When Ag3Mg4In2AlS10 (space group C2) is calculated with r²SCAN, the mass per unit volume is 3.59 g/cc, the E_hull (compound itself excluded from the hull) is 25 meV/atom and the atomisation energy per atom is 3.72 eV/atom.
When the (01-12) surface plane of Ra2S (space group P-3m1) is calculated with r2SCAN+D4, the γ_surf is 0.34 J/m^2.
We ran r2SCAN+rVV10 on the (100) surface plane of In3AsTe3 (space group Cm) (remark: may be polar) and found that its γ_surf is 0.53 J/m^2.
When the (01-11) surface plane of MgTiTa2N4 (space group P-3m1) is calculated with r²SCAN, the γ_surf is 2.28 J/m^2.
We ran r²SCAN on Ni3Zn (space group Pm-3m) and found that its maximum local moment m_max is 0.54 μB, its magnetic polarization J is 0.39 T, its Fermi-level spin polarization magnitude is 57 % and its energy gain of the FM state over the most stable alternative spin configuration is 49.4 meV per magnetic atom.
We ran r2SCAN+rVV10 on GeNbO3F (space group P21/c) and found that its mass per unit volume is 4.71 g/cc, its E_hull (compound itself excluded from the hull) is 79 meV/atom and its atomisation energy per atom is 5.85 eV/atom.
When Sr5Ir2O9 (space group P321) is calculated with r²SCAN, the formation energy is -2.28 eV/atom.
When Ba4MgAu5 (space group P21/m) is calculated with r²SCAN, the atomic volume is 31.0 Å^3/atom.